Q: What does HSE06 ΔSCF on r²SCAN geometries give for a Ga atom (neighbours O at 1.81, 1.93, 1.97, 1.98 and 2.00 Å; nearest metal Zn at 3.09 Å; 3.71 Å from the defect) at interstitial H (charge +1; as a hydroxyl; nearest metals Zn at 2.4 Å, Zn at 2.5 Å, In at 2.7 Å, Ga at 2.7 Å and Zn at 2.8 Å) in a-InGaZnO4 (cooling rate 3 K/ps) (remark: not checked against measurements; a learned potential made the glass; includes a lasting rearrangement of the glass; without the cell's charged background, about 0.2 eV higher per unit of positive charge)?
A: The core-electron binding energy shift ΔCEBE of Ga 2p from the Ga mean in the defect-free film is -0.58 eV.